DFT results

We ran r2SCAN+D4 on triclinic NbTe4I (space group P-1) and found that its density-of-states mass of the electrons is 2.61 mₑ, its electrons' least distance to the next band, among the states near their edge is 0.72 eV, its electron mass in the lightest direction is 0.39 mₑ, its electron mass in the heaviest direction is 3.32 mₑ, its electrons' distance to the next band at their edge is 0.97 eV and its density-of-states mass of the holes is 2.26 mₑ.

We ran r2SCAN+rVV10 on trigonal SiPCl (space group P3m1) and found that its density-of-states mass of the electrons is 2.67 mₑ, its electron mass in the lightest direction is 0.23 mₑ, its electron mass in the heaviest direction is 5.98 mₑ, its electrons' distance to the next band at their edge is 0.96 eV, its density-of-states mass of the holes is 1.45 mₑ and its hole mass in the lightest direction is 0.70 mₑ.

When orthorhombic In3AsSe2I2 (space group Imm2) is calculated with r2SCAN+rVV10, the density-of-states mass of the electrons is 0.19 mₑ, the electron mass in the lightest direction is 0.17 mₑ, the electron mass in the heaviest direction is 0.23 mₑ, the electrons' distance to the next band at their edge is 1.41 eV, the density-of-states mass of the holes is 2.01 mₑ and the hole mass in the lightest direction is 0.39 mₑ.

We ran r2SCAN+rVV10 on orthorhombic MnSbS2Cl (space group Pnma) and found that its density-of-states mass of the electrons is 0.97 mₑ, its electron mass in the lightest direction is 0.23 mₑ, its electron mass in the heaviest direction is 2.48 mₑ, its electrons' distance to the next band at their edge is 0.19 eV, its density-of-states mass of the holes is 3.44 mₑ and its hole mass in the lightest direction is 1.82 mₑ.

When K2SnGeSb2 (space group R3m) is calculated with r2SCAN+rVV10, the density-of-states mass of the electrons is 0.13 mₑ, the electron mass in the lightest direction is 0.09 mₑ, the electron mass in the heaviest direction is 0.39 mₑ, the electrons' distance to the next band at their edge is 1.22 eV, the density-of-states mass of the holes is 1.07 mₑ and the hole mass in the lightest direction is 0.15 mₑ.

When tetragonal Ac2Th2O6Te (space group I4/mmm) is calculated with DFT-r2SCAN, the density-of-states mass of the electrons is 1.13 mₑ, the electron mass in the lightest direction is 0.55 mₑ, the electron mass in the heaviest direction is 19.31 mₑ, the electrons' distance to the next band at their edge is 0.50 eV, the density-of-states mass of the holes is 8.66 mₑ and the hole mass in the lightest direction is 0.45 mₑ.

We ran DFT-r2SCAN on orthorhombic Ba2Mn2SbAsF2 (space group Pmma) and found that its density-of-states mass of the electrons is 3.59 mₑ, its electron mass in the lightest direction is 1.81 mₑ, its electron mass in the heaviest direction is 5.17 mₑ, its electrons' distance to the next band at their edge is 0.00 eV, its density-of-states mass of the holes is 3.04 mₑ and its hole mass in the lightest direction is 0.45 mₑ.

We ran r2SCAN+rVV10 on Ag3GaTe2I2 (space group P-4m2) and found that its density-of-states mass of the electrons is 0.15 mₑ, its electron mass in the lightest direction is 0.14 mₑ, its electron mass in the heaviest direction is 0.23 mₑ, its electrons' distance to the next band at their edge is 1.41 eV, its density-of-states mass of the holes is 1.93 mₑ and its hole mass in the lightest direction is 0.71 mₑ.

We ran DFT-r2SCAN on TlPb2Ta3O10 (space group Cmcm) and found that its density-of-states mass of the electrons is 5.38 mₑ, its electron mass in the lightest direction is 0.42 mₑ, its electrons' distance to the next band at their edge is 0.02 eV, its density-of-states mass of the holes is 1.40 mₑ, its hole mass in the lightest direction is 0.38 mₑ and its holes' distance to the next band at their edge is 0.89 eV.

We ran DFT-r2SCAN on rhombohedral GaBN2 (space group R-3m) and found that its density-of-states mass of the electrons is 1.125 mₑ, its electron mass in the lightest direction is 0.436 mₑ, its electron mass in the heaviest direction is 0.559 mₑ, its least vertical distance from the electrons' band to the next, near its edge is 4.48 eV, its density-of-states mass of the holes is 3.791 mₑ and its hole mass in the lightest direction is 0.635 mₑ.

When Th2ZrN3Br3 (space group Pmmn) is calculated with r2SCAN+rVV10, the density-of-states mass of the electrons is 0.64 mₑ, the electron mass in the lightest direction is 0.27 mₑ, the electrons' distance to the next band at their edge is 1.55 eV, the density-of-states mass of the holes is 4.34 mₑ, the hole mass in the lightest direction is 0.76 mₑ and the holes' distance to the next band at their edge is 0.01 eV.

When Hg3Se2Cl2 (space group I213) is calculated with r2SCAN+rVV10, the density-of-states mass of the electrons is 0.31 mₑ, the electron mass in the lightest direction is 0.32 mₑ, the electron mass in the heaviest direction is 0.32 mₑ, the electrons' distance to the next band at their edge is 0.70 eV, the density-of-states mass of the holes is 8.47 mₑ and the hole mass in the lightest direction is 2.02 mₑ.